r2SCAN on HSE06 geometries predicts that a Co atom occupying a Ti lattice site (Co_Ti) in rutile (TiO2) (charge -2, spin 3/2, about D2h symmetry, nucleus: O with 2 Ti at 1.86 to 1.87 Å and 1 Co at 2.08 Å, 2.08 Å from the atom with the most spin, mean of 4 alike) has a ¹⁷O quadrupole coupling constant of 1.28 MHz and a Voronoi spin population of the atom of 0.043 electrons. DD-PBE0 on HSE06 geometries predicts that the Hf-Hf pair (Hf_Al–Hf_Al) in α-Al2O3 (charge 0, spin 1, about Ci symmetry, nucleus: O with 2 Al at 1.77 to 1.86 Å and 2 Hf at 2.07 to 2.11 Å, 2.07 Å from the atom with the most spin, mean of 2 alike) (remark: the ground state is unsure; the sign means little, as η is near 1) has a ¹⁷O quadrupole coupling constant of -1.85 MHz. r2SCAN on HSE06 geometries gives the C-Sr pair (C_O–Sr_Hf) in ZrHfO4 (Pc) (polar orthorhombic phase, Hf and Zr in alternate (001) planes, charge +1, spin 1/2, on the O site with 2 Hf and 2 Zr at a mean 2.19 Å, about C1 symmetry, nucleus: O with 1 C at 1.39 Å, 2 Hf at 2.18 to 2.34 Å and 1 Zr at 2.31 Å, 1.39 Å from the atom with the most spin) (remark: this charge is never the stable one) a ¹⁷O quadrupole coupling constant of -6.69 MHz and a Voronoi spin population of the atom of 0.084 electrons. PBEsol on HSE06 geometries predicts that a Bi atom occupying a Ga lattice site (Bi_Ga) in beta-Ga2O3 (C2/m) (charge +1, spin 1/2, on the Ga site with 6 O at a mean 2.00 Å, about Cs symmetry, nucleus: O with 3 Ga at 1.89 to 2.13 Å and 1 Bi at 2.20 Å, 2.2 Å from the atom with the most spin) (remark: the sign means little, as η is near 1) has a ¹⁷O quadrupole coupling constant of -1.77 MHz. r2SCAN on HSE06 geometries predicts that the In-Sc pair (In_Hf–Sc_Hf) in monoclinic HfO2 (P2_1/c) (charge -1, spin 1/2, about C1 symmetry, nucleus: O with 2 Hf at 2.02 to 2.09 Å and 1 In at 2.10 Å, 2.67 Å from the atom with the most spin) (remark: a lower, rearranged state exists) has a ¹⁷O quadrupole coupling constant of -2.13 MHz and a Voronoi spin population of the atom of 0.032 electrons. r2SCAN on HSE06 geometries predicts that a Ni atom occupying a Zr lattice site (Ni_Zr) in monoclinic ZrO2 (P2_1/c) (charge +1, spin 1/2, about C1 symmetry, nucleus: O with 1 Ni at 1.93 Å and 2 Zr at 2.42 to 2.47 Å, with the most spin) (remark: a lower, rearranged state exists) has a ¹⁷O quadrupole coupling constant of -11.8 MHz and a Voronoi spin population of the atom of 0.852 electrons. r2SCAN on HSE06 geometries predicts that the Ag-Li pair (Ag_Zn–Li_Zn) in wurtzite ZnO (P6_3mc) (charge -1, spin 1/2, about Cs symmetry, nucleus: O with 1 Li at 1.92 Å and 3 Zn at 1.93 Å, 4.6 Å from the atom with the most spin) has a ¹⁷O quadrupole coupling constant of 3.11 MHz and a Voronoi spin population of the atom of 0.012 electrons. r2SCAN on HSE06 geometries gives the B-S pair (B_Si–S_O) in α-quartz SiO2 (charge 0, spin 1/2, about C1 symmetry, nucleus: O with 2 Si at 1.61 to 1.62 Å, 2.93 Å from the atom with the most spin) a ¹⁷O quadrupole coupling constant of -4.72 MHz and a Voronoi spin population of the atom of 0.034 electrons. r2SCAN on HSE06 geometries predicts that a vanadium atom occupying a Hf lattice site in HfSiO4 (I4_1/amd) (charge -1, spin 1, about Cs symmetry, nucleus: O with 1 Si at 1.59 Å and 1 Hf at 2.00 Å, 2.7 Å from the atom with the most spin) has a ¹⁷O quadrupole coupling constant of -3.33 MHz and a Voronoi spin population of the atom of 0.023 electrons. DD-PBE0 on HSE06 geometries predicts that the vacancy-H pair (V_Y–H_i) in cubic Y2O3 (charge -1, spin 1/2, on the Y site with 6 O at a mean 2.28 Å, about C1 symmetry, nucleus: O with 4 Y at 2.28 to 2.35 Å, 2.81 Å from the atom with the most spin) (remark: this charge is never the stable one; the sign means little, as η is near 1) has a ¹⁷O quadrupole coupling constant of 0.98 MHz. r2SCAN on HSE06 geometries predicts that Zn on Ge's site in rutile GeO2 (P42/mnm) (charge -1, spin 1/2, about D2h symmetry, nucleus: O with 2 Ge at 1.84 to 1.87 Å and 1 Zn at 1.95 Å, 1.95 Å from the atom with the most spin, mean of 4 alike) has a ¹⁷O quadrupole coupling constant of 8.37 MHz and a Voronoi spin population of the atom of 0.155 electrons. r2SCAN on HSE06 geometries predicts that a Li atom occupying a Mg lattice site (Li_Mg) in rocksalt MgO (charge +1, spin 1, about Cs symmetry, nucleus: O with 6 Mg at 2.08 to 2.14 Å, 2.96 Å from the atom with the most spin, mean of 2 alike) (remark: HSE06, which gave the structure, may spread the hole too far) has a ¹⁷O quadrupole coupling constant of -0.81 MHz and a Voronoi spin population of the atom of 0.042 electrons. PBEsol on HSE06 geometries gives a Tc atom occupying a Ti lattice site (Tc_Ti) in tetragonal TiSrO3 (I4/mcm) (charge +2, spin 1/2, about C1 symmetry, nucleus: O with 1 Tc at 1.88 Å, 1 Ti at 2.10 Å and 2 Sr at 2.75 to 2.76 Å, 1.88 Å from the atom with the most spin) (remark: some of the distortion may be the host's own; the sign means little, as η is near 1) a ¹⁷O quadrupole coupling constant of -2.20 MHz.